The (110) surface of body-centered cubic Au (11.5 Å thick film) was studied in r²SCAN, where its work function equals 5.08 eV. In experiments on Au (fcc, Fm-3m), the work function is 5.2 eV (single crystal, (110) face).
Within r²SCAN, the (010) surface of TiVSi4 (Amm2) (6.9 Å film) is found to have a work function of 4.57 eV.
The (10-10) surface of LuY (R-3m) (7.0 Å film) was studied in GGA-PBE, where its work function equals 3.09 eV.
Within r²SCAN, the (100) surface of tetragonal PdAu3 (I4/mmm) (4.1 Å thick film) is found to have a work function of 5.40 eV.
Within GGA-PBE, the (110) surface of TiNiCu (I4mm) (4.3 Å film) is found to have a work function of 4.12 eV.
Within r²SCAN, the (001) surface of Cu2Sb-type MnAlGe (P4/nmm) (17.5 Å thick film) (remark: doubtful) is found to have a work function of 4.60 eV.
The (001) surface of orthorhombic CaC2 (Cmcm) (4.8 Å thick film) was studied in LDA, where its work function equals 2.94 eV.
The (001) surface of orthorhombic AlW2 (Fmmm) (6.5 Å thick film) was studied in GGA-PBEsol, where its work function equals 5.71 eV.